DFT results

Q: What does r2SCAN+rVV10 give for BaZnOTe (P63mc)?
A: The rms vibrational amplitude of barium in the c direction at 298 K is 0.103 Å, the 298 K rms displacement ⟨u_⊥c²⟩^(1/2) of barium atoms is 0.098 Å, the rms vibrational amplitude of zinc in the c direction at 298 K is 0.104 Å, the 298 K rms displacement ⟨u_⊥c²⟩^(1/2) of zinc atoms is 0.118 Å, the rms vibrational amplitude of oxygen in the c direction at 298 K is 0.103 Å and the 298 K rms displacement ⟨u_⊥c²⟩^(1/2) of oxygen atoms is 0.111 Å.

Task: estimate the r2SCAN result for hexagonal Sm3WO6(BO3) (No. 173).
Answer: rms vibrational amplitude of samarium in the c direction at 298 K 0.066 Å, 298 K rms displacement ⟨u_⊥c²⟩^(1/2) of samarium atoms 0.067 Å, rms vibrational amplitude of tungsten in the c direction at 298 K 0.057 Å, 298 K rms displacement ⟨u_⊥c²⟩^(1/2) of tungsten atoms 0.059 Å, rms vibrational amplitude of boron in the c direction at 298 K 0.074 Å and 298 K rms displacement ⟨u_⊥c²⟩^(1/2) of boron atoms 0.071 Å

Task: estimate the r2SCAN result for α-La2W2O9.
Answer: rms displacement of La along the a axis at 298 K 0.073 Å, b-axis RMS displacement of La at 298 K 0.088 Å, rms vibrational amplitude of lanthanum in the c direction at 298 K 0.082 Å, rms displacement of W along the a axis at 298 K 0.063 Å, b-axis RMS displacement of W at 298 K 0.068 Å and rms vibrational amplitude of tungsten in the c direction at 298 K 0.064 Å

Task: estimate the r2SCAN result for Cs3Ga2F9 (P63/mmc).
Answer: rms vibrational amplitude of cesium in the c direction at 298 K 0.157 Å, 298 K rms displacement ⟨u_⊥c²⟩^(1/2) of cesium atoms 0.137 Å, rms vibrational amplitude of gallium in the c direction at 298 K 0.118 Å, 298 K rms displacement ⟨u_⊥c²⟩^(1/2) of gallium atoms 0.117 Å, rms vibrational amplitude of fluorine in the c direction at 298 K 0.141 Å and 298 K rms displacement ⟨u_⊥c²⟩^(1/2) of fluorine atoms 0.145 Å

Task: estimate the r2SCAN+U result for monoclinic Mg5NiO6 (No. 12).
Answer: rms displacement of O along the a axis at 298 K 0.063 Å, b-axis RMS displacement of O at 298 K 0.063 Å and rms vibrational amplitude of oxygen in the c direction at 298 K 0.063 Å

Task: estimate the r2SCAN result for rhombohedral MgZn3(CO3)4 (No. 148).
Answer: rms vibrational amplitude of oxygen in the c direction at 298 K 0.094 Å and 298 K rms displacement ⟨u_⊥c²⟩^(1/2) of oxygen atoms 0.075 Å

Q: What does r2SCAN give for tetragonal Nb2FeNiSn2 (No. 122)?
A: The rms vibrational amplitude of tin in the c direction at 298 K is 0.063 Å and the 298 K rms displacement ⟨u_⊥c²⟩^(1/2) of tin atoms is 0.063 Å.

Q: What does r2SCAN give for CsNbF6 (R-3)?
A: The rms vibrational amplitude of cesium in the c direction at 298 K is 0.225 Å, the 298 K rms displacement ⟨u_⊥c²⟩^(1/2) of cesium atoms is 0.173 Å, the rms vibrational amplitude of niobium in the c direction at 298 K is 0.212 Å, the 298 K rms displacement ⟨u_⊥c²⟩^(1/2) of niobium atoms is 0.149 Å, the rms vibrational amplitude of fluorine in the c direction at 298 K is 0.264 Å and the 298 K rms displacement ⟨u_⊥c²⟩^(1/2) of fluorine atoms is 0.204 Å.

Q: What does r2SCAN give for monoclinic Ir2O2F3 (No. 15)?
A: The rms displacement of Ir along the a axis at 298 K is 0.055 Å, the b-axis RMS displacement of Ir at 298 K is 0.056 Å, the rms vibrational amplitude of iridium in the c direction at 298 K is 0.056 Å, the rms displacement of O along the a axis at 298 K is 0.077 Å, the b-axis RMS displacement of O at 298 K is 0.083 Å and the rms vibrational amplitude of oxygen in the c direction at 298 K is 0.076 Å.

Task: estimate the r2SCAN+rVV10 result for monoclinic PtSnSe4 (No. 10).
Answer: rms displacement of Pt along the a axis at 298 K 0.068 Å, b-axis RMS displacement of Pt at 298 K 0.066 Å, rms vibrational amplitude of platinum in the c direction at 298 K 0.105 Å, rms displacement of Sn along the a axis at 298 K 0.079 Å, b-axis RMS displacement of Sn at 298 K 0.080 Å and rms vibrational amplitude of tin in the c direction at 298 K 0.135 Å

Task: estimate the r2SCAN+rVV10 result for monoclinic AuSbTe (No. 15).
Answer: rms displacement of Te along the a axis at 298 K 0.100 Å, b-axis RMS displacement of Te at 298 K 0.110 Å and rms vibrational amplitude of tellurium in the c direction at 298 K 0.095 Å

Q: What does r2SCAN give for orthorhombic Gd2GeB2O8 (No. 60)?
A: The rms displacement of Gd along the a axis at 298 K is 0.062 Å, the b-axis RMS displacement of Gd at 298 K is 0.065 Å, the rms vibrational amplitude of gadolinium in the c direction at 298 K is 0.075 Å, the rms displacement of Ge along the a axis at 298 K is 0.058 Å, the b-axis RMS displacement of Ge at 298 K is 0.064 Å and the rms vibrational amplitude of germanium in the c direction at 298 K is 0.067 Å.

Q: What does r2SCAN+rVV10 give for C7H7CoNO6 (C2/c)?
A: The rms displacement of O along the a axis at 298 K is 0.127 Å, the b-axis RMS displacement of O at 298 K is 0.123 Å and the rms vibrational amplitude of oxygen in the c direction at 298 K is 0.177 Å.

Task: estimate the r2SCAN result for rhombohedral Ag2Cr3SbS8 (No. 166).
Answer: rms vibrational amplitude of sulfur in the c direction at 298 K 0.086 Å and 298 K rms displacement ⟨u_⊥c²⟩^(1/2) of sulfur atoms 0.086 Å

Task: estimate the r2SCAN+U result for monoclinic BaMo2O2(P2O7)2 (No. 14).
Answer: rms displacement of Ba along the a axis at 298 K 0.088 Å, b-axis RMS displacement of Ba at 298 K 0.196 Å, rms vibrational amplitude of barium in the c direction at 298 K 0.109 Å, rms displacement of Mo along the a axis at 298 K 0.067 Å, b-axis RMS displacement of Mo at 298 K 0.067 Å and rms vibrational amplitude of molybdenum in the c direction at 298 K 0.082 Å

Q: What does r2SCAN give for trigonal ThCu2P2 (No. 164)?
A: The rms vibrational amplitude of thorium in the c direction at 298 K is 0.073 Å, the 298 K rms displacement ⟨u_⊥c²⟩^(1/2) of thorium atoms is 0.068 Å, the rms vibrational amplitude of copper in the c direction at 298 K is 0.096 Å, the 298 K rms displacement ⟨u_⊥c²⟩^(1/2) of copper atoms is 0.105 Å, the rms vibrational amplitude of phosphorus in the c direction at 298 K is 0.074 Å and the 298 K rms displacement ⟨u_⊥c²⟩^(1/2) of phosphorus atoms is 0.078 Å.

Q: What does r2SCAN+rVV10 give for Ta2Te3 (C2/m)?
A: The rms displacement of Ta along the a axis at 298 K is 0.095 Å, the b-axis RMS displacement of Ta at 298 K is 0.084 Å, the rms vibrational amplitude of tantalum in the c direction at 298 K is 0.080 Å, the rms displacement of Te along the a axis at 298 K is 0.095 Å, the b-axis RMS displacement of Te at 298 K is 0.081 Å and the rms vibrational amplitude of tellurium in the c direction at 298 K is 0.091 Å.

Q: What does r2SCAN give for hexagonal Tb2Co2I (No. 194)?
A: The rms vibrational amplitude of terbium in the c direction at 298 K is 0.085 Å, the 298 K rms displacement ⟨u_⊥c²⟩^(1/2) of terbium atoms is 0.096 Å, the rms vibrational amplitude of cobalt in the c direction at 298 K is 0.120 Å, the 298 K rms displacement ⟨u_⊥c²⟩^(1/2) of cobalt atoms is 0.080 Å, the rms vibrational amplitude of iodine in the c direction at 298 K is 0.103 Å and the 298 K rms displacement ⟨u_⊥c²⟩^(1/2) of iodine atoms is 0.104 Å.

Task: estimate the r2SCAN result for Nd3WO6(BO3) (P63).
Answer: rms vibrational amplitude of neodymium in the c direction at 298 K 0.068 Å, 298 K rms displacement ⟨u_⊥c²⟩^(1/2) of neodymium atoms 0.068 Å, rms vibrational amplitude of tungsten in the c direction at 298 K 0.058 Å, 298 K rms displacement ⟨u_⊥c²⟩^(1/2) of tungsten atoms 0.060 Å, rms vibrational amplitude of boron in the c direction at 298 K 0.075 Å and 298 K rms displacement ⟨u_⊥c²⟩^(1/2) of boron atoms 0.072 Å

Q: What does r2SCAN+U give for triclinic Mg2MnSbO6 (No. 1)?
A: The rms displacement of Sb along the a axis at 298 K is 0.051 Å, the b-axis RMS displacement of Sb at 298 K is 0.051 Å, the rms vibrational amplitude of antimony in the c direction at 298 K is 0.052 Å, the rms displacement of O along the a axis at 298 K is 0.069 Å, the b-axis RMS displacement of O at 298 K is 0.068 Å and the rms vibrational amplitude of oxygen in the c direction at 298 K is 0.071 Å.

Q: What does r2SCAN+U give for rhombohedral La2ZnCoO6 (No. 148)?
A: The rms vibrational amplitude of lanthanum in the c direction at 298 K is 0.073 Å, the 298 K rms displacement ⟨u_⊥c²⟩^(1/2) of lanthanum atoms is 0.074 Å, the rms vibrational amplitude of zinc in the c direction at 298 K is 0.067 Å, the 298 K rms displacement ⟨u_⊥c²⟩^(1/2) of zinc atoms is 0.068 Å, the rms vibrational amplitude of cobalt in the c direction at 298 K is 0.055 Å and the 298 K rms displacement ⟨u_⊥c²⟩^(1/2) of cobalt atoms is 0.055 Å.

Q: What does r2SCAN give for triclinic SrCaAl2Si2N6 (No. 1)?
A: The rms displacement of Sr along the a axis at 298 K is 0.067 Å, the b-axis RMS displacement of Sr at 298 K is 0.078 Å, the rms vibrational amplitude of strontium in the c direction at 298 K is 0.078 Å, the rms displacement of Ca along the a axis at 298 K is 0.077 Å, the b-axis RMS displacement of Ca at 298 K is 0.086 Å and the rms vibrational amplitude of calcium in the c direction at 298 K is 0.084 Å.

Task: estimate the r2SCAN result for tau7-Fe2Al3Si3.
Answer: rms displacement of Fe along the a axis at 298 K 0.055 Å, b-axis RMS displacement of Fe at 298 K 0.061 Å, rms vibrational amplitude of iron in the c direction at 298 K 0.053 Å, rms displacement of Al along the a axis at 298 K 0.080 Å, b-axis RMS displacement of Al at 298 K 0.084 Å and rms vibrational amplitude of aluminum in the c direction at 298 K 0.086 Å

Q: What does r2SCAN+U give for monoclinic Sr5Cr3O12F (No. 4)?
A: The rms displacement of O along the a axis at 298 K is 0.128 Å, the b-axis RMS displacement of O at 298 K is 0.117 Å, the rms vibrational amplitude of oxygen in the c direction at 298 K is 0.129 Å, the rms displacement of F along the a axis at 298 K is 0.109 Å, the b-axis RMS displacement of F at 298 K is 0.222 Å and the rms vibrational amplitude of fluorine in the c direction at 298 K is 0.109 Å.

Task: estimate the r2SCAN result for orthorhombic K2ZrO3 (No. 62).
Answer: rms displacement of K along the a axis at 298 K 0.140 Å, b-axis RMS displacement of K at 298 K 0.119 Å, rms vibrational amplitude of potassium in the c direction at 298 K 0.132 Å, rms displacement of Zr along the a axis at 298 K 0.070 Å, b-axis RMS displacement of Zr at 298 K 0.088 Å and rms vibrational amplitude of zirconium in the c direction at 298 K 0.093 Å

Task: estimate the r2SCAN+rVV10 result for hexagonal Hg3AsSe4Br (No. 186).
Answer: rms vibrational amplitude of mercury in the c direction at 298 K 0.224 Å, 298 K rms displacement ⟨u_⊥c²⟩^(1/2) of mercury atoms 0.148 Å, rms vibrational amplitude of arsenic in the c direction at 298 K 0.137 Å, 298 K rms displacement ⟨u_⊥c²⟩^(1/2) of arsenic atoms 0.123 Å, rms vibrational amplitude of selenium in the c direction at 298 K 0.149 Å and 298 K rms displacement ⟨u_⊥c²⟩^(1/2) of selenium atoms 0.123 Å

Q: What does r2SCAN give for HoBi2O4I (P4/mmm)?
A: The rms vibrational amplitude of holmium in the c direction at 298 K is 0.089 Å, the 298 K rms displacement ⟨u_⊥c²⟩^(1/2) of holmium atoms is 0.071 Å, the rms vibrational amplitude of bismuth in the c direction at 298 K is 0.077 Å, the 298 K rms displacement ⟨u_⊥c²⟩^(1/2) of bismuth atoms is 0.074 Å, the rms vibrational amplitude of oxygen in the c direction at 298 K is 0.095 Å and the 298 K rms displacement ⟨u_⊥c²⟩^(1/2) of oxygen atoms is 0.080 Å.

Q: What does r2SCAN give for Na5Eu4Si4O16F (I-4)?
A: The rms vibrational amplitude of oxygen in the c direction at 298 K is 0.102 Å, the 298 K rms displacement ⟨u_⊥c²⟩^(1/2) of oxygen atoms is 0.100 Å, the rms vibrational amplitude of fluorine in the c direction at 298 K is 0.149 Å and the 298 K rms displacement ⟨u_⊥c²⟩^(1/2) of fluorine atoms is 0.097 Å.

Q: What does r2SCAN+rVV10 give for ZnH2Cl2 (P42/mmc) (remark: At 298 K the displacement of H is too large for harmonic theory to hold)?
A: The rms vibrational amplitude of zinc in the c direction at 298 K is 0.232 Å, the 298 K rms displacement ⟨u_⊥c²⟩^(1/2) of zinc atoms is 0.145 Å, the rms vibrational amplitude of hydrogen in the c direction at 298 K is 0.411 Å, the 298 K rms displacement ⟨u_⊥c²⟩^(1/2) of hydrogen atoms is 0.403 Å, the rms vibrational amplitude of chlorine in the c direction at 298 K is 0.223 Å and the 298 K rms displacement ⟨u_⊥c²⟩^(1/2) of chlorine atoms is 0.161 Å.

Task: estimate the r2SCAN result for tetragonal LiEuPS4 (No. 142).
Answer: rms vibrational amplitude of lithium in the c direction at 298 K 0.209 Å, 298 K rms displacement ⟨u_⊥c²⟩^(1/2) of lithium atoms 0.154 Å, rms vibrational amplitude of europium in the c direction at 298 K 0.119 Å, 298 K rms displacement ⟨u_⊥c²⟩^(1/2) of europium atoms 0.124 Å, rms vibrational amplitude of phosphorus in the c direction at 298 K 0.108 Å and 298 K rms displacement ⟨u_⊥c²⟩^(1/2) of phosphorus atoms 0.104 Å

Q: What does r2SCAN+rVV10 give for tetragonal BaSrCa2Sb2O (No. 107)?
A: The rms vibrational amplitude of antimony in the c direction at 298 K is 0.093 Å, the 298 K rms displacement ⟨u_⊥c²⟩^(1/2) of antimony atoms is 0.090 Å, the rms vibrational amplitude of oxygen in the c direction at 298 K is 0.115 Å and the 298 K rms displacement ⟨u_⊥c²⟩^(1/2) of oxygen atoms is 0.090 Å.

Task: estimate the r2SCAN+rVV10 result for C4H12O14P2Zn (P-1).
Answer: rms displacement of C along the a axis at 298 K 0.138 Å, b-axis RMS displacement of C at 298 K 0.146 Å, rms vibrational amplitude of carbon in the c direction at 298 K 0.131 Å, rms displacement of P along the a axis at 298 K 0.099 Å, b-axis RMS displacement of P at 298 K 0.092 Å and rms vibrational amplitude of phosphorus in the c direction at 298 K 0.114 Å